Simulation summary

r2SCAN meta-GGA gives In2O3 (Ia-3) with Se on 6.25% of the In sites (1.9×10²¹ cm⁻³) (periodic array of neutral dopants, site beside 6 O, at the undoped r2SCAN lattice, lowest competing form, site symmetry 2) (remark: not checked against measurements) a relative energy versus the ground-state form with site point symmetry 1 of 0.26 eV, an average Se nearest-neighbor distance of 2.141 Å, a minimum nearest-neighbour distance of Se of 1.805 Å, a maximum Se–ligand bond length of 2.388 Å and a Se off-center displacement of 0.15 Å.
r2SCAN meta-GGA predicts that As-doped In₂O₃ (Ia-3, 9.5×10²⁰ cm⁻³, 3.12% of In sites substituted) (periodic array of neutral dopants, site beside 6 O, at the undoped r2SCAN lattice, lowest competing form, moved to the site beside 6 O, site symmetry 1) (remark: not checked against measurements) has a relative energy versus the ground-state form with site point symmetry 1 of 0.03 eV, an average As nearest-neighbor distance of 2.184 Å, a minimum nearest-neighbour distance of As of 1.925 Å, a maximum As–ligand bond length of 2.451 Å and an As off-center displacement of 0.20 Å.